DFT results

[HSE06, as a correction to r2SCAN+rVV10] (0 0 1)-oriented KMgAs surface (P4/nmm, tetragonal): IP_HSE06 = 2.29 eV, EA (HSE06) = 0.25 eV
[HSE06, as a correction to r2SCAN+rVV10] (1 0 0)-oriented BeInAlTe₄ surface (I-4, tetragonal), against: ZnTe: IP_HSE06 = 6.21 eV, EA (HSE06) = 4.46 eV
[HSE06, as a correction to r2SCAN+rVV10] (0 0 1)-oriented Cu₂CdSiTeSe₃ surface (Cm, monoclinic) (remark: from the mean of two faces 0.3 eV apart): IP_HSE06 = 5.20 eV, EA (HSE06, most stable surface) = 3.78 eV
[HSE06, as a correction to r2SCAN+rVV10] (0001)-oriented NZP-type calcium zirconium phosphate surface: IP_HSE06 = 8.60 eV, EA (HSE06, most stable surface) = 2.26 eV